| crystal | symmetry | case | theory | remark | result |
|---|---|---|---|---|---|
| Ca$_{3}$Ge | P2$_{1}$/m, monoclinic | - | r²SCAN | - | DOS at E$_{F}$ 0.063 per eV per atom |
| amorphous Bi59Hf22Nb19 oxide | - | - | r²SCAN | a learned potential made the glass | static dielectric constant 30.461 |
| Sc$_{4}$Ti$_{3}$O$_{12}$ | P1, triclinic | - | r²SCAN | - | √⟨u_a²⟩ of O at 298 K 0.075 Å; root mean square displacement (RMSD) of O along the crystallographic b axis at 298 K 0.078 Å; rms thermal displacement of O atoms parallel to c at 298 K 0.078 Å |
| La$_{6}$Al$_{2}$C | Fm$\bar{3}$m, cubic | - | r²SCAN | - | cohesive energy (E$_{coh}$) 4.55 eV/atom; N(E$_{F}$) 0.51 per eV per atom; unenhanced Sommerfeld coefficient γ 10.80 mJ/(mol K²) |
| CoRh2Ir | I-4m2 | - | r²SCAN with spin–orbit coupling | - | MAE per unit volume 0.39 MJ/m³; magneto-crystalline anisotropy energy E$_{MCA}$ 0.13 meV per magnetic atom |
| Hf$_{3}$O$_{3}$N$_{2}$ | Cmcm, orthorhombic | N-site S (S$_{\mathrm{N}}$), in the growth that favours it most | r²SCAN with HSE06 band edges | - | charge-state +1 formation energy (E$_{F}$ at the VB maximum) -0.41 eV |
| Y$_{5}$Cu$_{2}$In | I4/mcm, tetragonal | - | r²SCAN | - | number of electrons outside the atoms per formula unit 0.13 |
| Rb$_{2}$PtAuO$_{4}$ | Amm2, orthorhombic | - | r²SCAN shifted to the HSE06 gap | - | real part of the complex refractive index at 589 nm 1.22 |
| Ba2MnPoO6 | Fm-3m | - | r²SCAN+U | - | EFG tensor eigenvalue V$_{zz}$ for Ba 0.009 ×10²¹ V/m²; η of the EFG at Ba 0.00; Ba quadrupolar coupling constant C$_{Q}$ (absolute value) 0.052 MHz; highest Ba NQR frequency 0.026 MHz; EFG tensor eigenvalue V$_{zz}$ for Mn -0.116 ×10²¹ V/m² |
| calcium (111) in contact with dimolybdenum carbide (101) | - | - | r²SCAN+rVV10 | - | work of separation (WoS) 2.40 J/m²; interfacial work of adhesion (bounded above by 2γ of the metal) 1.05 J/m²; contact angle 0 ° |
| BeCdGe2P4 | I-4 | Mn on Ge's site, site 2d at 0 0.5 0.75, in the growth that favours it most | r²SCAN with HSE06 band edges | - | formation energy with the Fermi level at midgap 0.97 eV |
| Rb$_{2}$AgAuCl$_{6}$ | I4/mmm, tetragonal | - | r²SCAN+rVV10 | - | EFG tensor eigenvalue V$_{zz}$ for Au -5.80 ×10²¹ V/m²; η of the EFG at Au 0.00; Au quadrupolar coupling constant C$_{Q}$ (absolute value) 76.7 MHz; highest Au NQR frequency 38.3 MHz |
| NiPd3Zn | C2/m | - | r²SCAN with spin–orbit coupling | - | MAE per unit volume 0.15 MJ/m³; magneto-crystalline anisotropy energy E$_{MCA}$ 0.066 meV per magnetic atom; anisotropy field 1.9 T; hardness parameter κ 2.14; theoretical maximum energy product 8 kJ/m³ |
| Fe$_{14}$ZnGe | Cmmm, orthorhombic | - | r²SCAN with spin–orbit coupling | - | MAE per unit volume 0.098 MJ/m³; magneto-crystalline anisotropy energy E$_{MCA}$ 0.0083 meV per magnetic atom; anisotropy field 0.11 T; hardness parameter κ 0.16; theoretical maximum energy product 186 kJ/m³ |
| MnFeCo$_{14}$ | Cmmm, orthorhombic | - | r²SCAN with spin–orbit coupling | - | orbital moment per Mn atom (M ∥ a) 0.017 μ_B; orbital moment per Fe atom (M ∥ a) 0.054 μ_B; orbital magnetic moment of manganese with spins along the b axis 0.018 μ_B; orbital magnetic moment of iron with spins along the b axis 0.053 μ_B |
| Ca$_{2}$NbVO$_{6}$ | P$\bar{1}$, triclinic | - | r²SCAN | - | antiferromagnetic-to-paramagnetic transition temperature 90 K; magnetic ordering temperature in the mean-field approximation 120 K; paramagnetic Curie temperature θ$_{p}$ -131 K; magnon band width 36 meV; maximum magnon propagation speed 19 km/s; minimum spin-wave velocity 13 km/s |
| Ba$_{2}$VH$_{6}$ | Fm$\bar{3}$m, cubic | - | r²SCAN with spin–orbit coupling | - | μ$_{orb}$ of V (spins ∥ c) -0.027 μ_B; orbital moment per V atom (M ∥ a) -0.027 μ_B |
| Mg$_{3}$PdAu$_{2}$ | P4/mmm, tetragonal | - | r²SCAN | - | EFG tensor eigenvalue V$_{zz}$ for Au -0.69 ×10²¹ V/m²; η of the EFG at Au 0.00 |
| pyrochlore Lu$_{2}$Ir$_{2}$O$_{7}$ | - | - | r²SCAN | - | total DOS at the Fermi energy calculated with SOC 0.29 per eV per atom |
| La$_{3}$Rh$_{7}$Pt$_{2}$ | R$\bar{3}$m, rhombohedral | - | r²SCAN | - | EFG tensor eigenvalue V$_{zz}$ for Pt -13.2 ×10²¹ V/m²; η of the EFG at Pt 0.00 |
| orthorhombic Gd$_{3}$GaO$_{6}$ (110)/monoclinic Bi$_{2}$Se$_{3}$O$_{10}$ (100) interface | - | - | r²SCAN+rVV10 with HSE06 band edges | 4f levels left out; this method missed its lab check | conduction-band offset (Gd$_{3}$GaO$_{6}$ minus Bi$_{2}$Se$_{3}$O$_{10}$) 2.75 eV |
| LaTe$_{2}$ | Pma2, orthorhombic | n-type conduction | r²SCAN with spin–orbit coupling | The undoped crystal's own electrons and holes change the coefficient by 10 μV/K or more up to 10²⁰ per cm³ at 300 K, up to 10²⁰ at 600 K and up to 10²¹ at 900 K, and the second set's often at heavier doping and lower temperature too. Those values, of which some even have their sign reversed, hang on the overlap, and on giving electrons and holes the same relaxation time. r2SCAN can close a real gap. HSE06 gives these bands no gap | highest power factor normalised by the relaxation time at 300 K 12 ×10¹⁰ W/(m K² s) |
| AlN | R3m, rhombohedral | - | r²SCAN | - | polaron-renormalized hole effective mass 4.0 m_0 |
| junction between In$_{x}$Al$_{1-x}$N (x = 0.25) and In$_{0.125}$Al$_{0.375}$Ga$_{0.5}$N on a (0001) GaN substrate | - | - | HSE06 with spin–orbit coupling | - | conduction-band offset (In$_{0.125}$Al$_{0.375}$Ga$_{0.5}$N minus In$_{0.25}$Al$_{0.75}$N) 0.006 eV; calculated band gap E$_{g}$ of In$_{0.125}$Al$_{0.375}$Ga$_{0.5}$N 3.436 eV |